DFT results

| compound | symmetry | theory | computed energy gap [eV] |
|---|---|---|---|
| NbKO2S | #99 | HSE06@PBE | 3.10 |